First-principles data

At the r2SCAN level, the (001) surface plane of orthorhombic InNSr2 (Cmcm, no. 63) shows a γ_surf of 0.50 J m⁻².

According to r2SCAN, tetragonal NiSb2U (P4/nmm, no. 129) has a ρ_calc of 10.03 g cm⁻³, an energy relative to the most stable decomposition products of 30 meV/atom, a cohesive energy E_c of 4.34 eV per atom and a N(E_F) of 0.66 per eV per atom.

At the r2SCAN level, tetragonal Mn4Si7 (P-4c2, no. 116) shows a total magnetic moment per atom of 0.00 Bohr magnetons per atom.

At the HSE06 level, orthorhombic In2NiO4 (Imma, no. 74) shows a formation energy per atom of -1.55 eV per atom.

According to RPBE, the (20-1) surface plane of monoclinic Ni2O5Zn (C2/m, no. 12) (remark: relaxed again to a volume 8% larger than its try's) has a H adsorption energy (RPBE) of -0.77 eV.

At the r2SCAN level, monoclinic Gd12O28PTa3 (C2/m, no. 12) shows an atomic volume of 13.2 Å³/atom.

According to r2SCAN, the (11-20) surface plane of rhombohedral Cu5LiS42Si6Y18 (R3, no. 146) has a γ_surf of 0.69 J m⁻².

At the a hydrogen-like model (on r2SCAN+rVV10's band mass) level, a Ge-for-Al substitution (Ge_Al) in cubic AlGa7Sb8 (F-43m, no. 216) (remark: a hydrogen-like estimate) shows a donor level below the CBM (HSE06) of 0.01 eV and a deepest defect level from the nearest band edge (HSE06) of 0.01 eV.

According to HSE06, as a correction to r2SCAN, the (001) surface plane of monoclinic BrLuO3Ti (C2/m, no. 12) has a HSE06 electron affinity of 4.01 eV and a HSE06-calculated ionization energy (IE) of 8.25 eV.

According to derived from HSE06, and from the study of self-trapping (r2SCAN+rVV10, with the carrier's self-interaction removed), orthorhombic H4I3NSn (Pnma, no. 62) has a calculated band gap E_g less the depth of the STH state of 1.82 eV.

According to r2SCAN, orthorhombic N2Na2Si (Ibam, no. 72) has a total magnetic moment per atom of 0.00 Bohr magnetons per atom.

According to r2SCAN, YNi5Al7 (Imm2) has a total magnetic moment per atom of 0.00 Bohr magnetons per atom.